Computed values

Formula  Symmetry  Case  Theory  Adsorption energy of C by the try's functional [eV]  Adsorption energy of CH3 by the try's functional [eV]  Adsorption energy of C less that of CH3 by the try's functional [eV]
SnIn2Rh2  P-3m1  (0001) surface  r2SCAN  4.24  0.86  3.38